[DFT-LDA] Ge3Si3N8 (P-6), neutral N vacancy (next to 2 Ge and 1 Si), 28-atom cell (remark: doubtful): total spin moment per cell = 0.333 Bohr magnetons, maximum spin magnetic moment on a single atom = 0.096 Bohr magnetons
[r2SCAN meta-GGA] MgHfRe₂Fe₂ (Pm, no. 6), neutral vacant Re site (site 3 of 4), periodic cell with 36 atoms (remark: doubtful): total spin moment per cell = 21.21 Bohr magnetons